NiAs-type IrSn, under uniaxial strain of +4.5% in the [1-100] direction by PBE → avg. transverse strain εT -1.727 %
trigonal ZrSe2 (P-3m1), under uniaxial strain of +1% in the [1-100] direction by PBE+D3(BJ) → avg. transverse strain εT -0.177 %
hexagonal SiO2 (P6222), under uniaxial strain of +3% in the [1-100] direction by PBEsol → avg. transverse strain εT -0.991 %
Li2MgMn3O8 (R-3m), +1.2% uniaxial strain along [0001] by PBEsol → avg. transverse strain εT -0.186 %